DFT results

PBEsol predicts that tetragonal Ag₂Al₃Ni [P4/mmm] has a frequency of the lowest Γ-point optical mode (negative values denote imaginary frequencies) of 67.15 cm-1.
PBEsol predicts that triclinic Cd₆S₂SeTe₃ [P1] has an electron effective mass m* of 0.06 m_0.
MACE-MPA-0 (machine-learned potential) predicts that tetragonal Ag₂HfZr [P4mm] (remark: doubtful: it relaxed to a cell whose proportions differ from the given one's by over 8%) has a bulk modulus of 103 GPa.
MACE-MPA-0 (machine-learned potential) gives rhombohedral CeNaS₂ [R-3m] a volume of 24.9 A^3/atom.
DD-RSH-CAM predicts that tetragonal CsH₄KRb₂ [P4/mmm] (-4.5% (001) biaxial strain, out-of-plane dimension fixed) has a theoretical minimum direct energy gap of 4.781 eV.
PBEsol+D3(BJ) gives hexagonal BeSTe₂Zn₂ [P6₃mc] a volume of 22.2 A^3/atom.
PBEsol gives tetragonal HfLaNaO₄ [P4/nmm] a formation energy of -3.09 eV/atom.
SevenNet-0+D3(BJ) (machine-learned potential) gives orthorhombic Br [Fmmm] (P = 2 GPa) (remark: doubtful: it relaxed to a cell whose proportions differ from the given one's by over 8%) a frequency of the lowest Γ-point optical mode (negative values denote imaginary frequencies) of -58.08 cm-1.
r²SCAN predicts that monoclinic AsAuO₄ [C2/c] has a VRH shear modulus G of 15.70 GPa, a VRH Young's modulus of 39.77 GPa, a Hill-averaged Poisson ratio of 0.267, a speed of sound (longitudinal, polycrystalline) of 2.855 km s⁻¹ and a v_t (polycrystal) of 1.610 km s⁻¹.
HSEsol gives tetragonal Al₂CuTi [P4/mmm] a theoretical E_g of 0.00 eV.
r²SCAN gives trigonal NZr₂ [P-31m] (keeping the Zr₂O lattice) a basal-plane resistivity due to electron-phonon scattering at 300 K of 143.9 μΩ cm, an e-ph resistivity at 300 K (I ∥ c) of 93.55 μΩ cm, a dimensionless electron–phonon coupling λ_el-ph of 0.687 and a mean free path of electrons at 300 K of 1.998 nm.
TM predicts that trigonal CsLiO₂Zn [P3m1] (remark: doubtful: the cell isn't fully relaxed) has an electron effective mass m* of 0.31 m_0.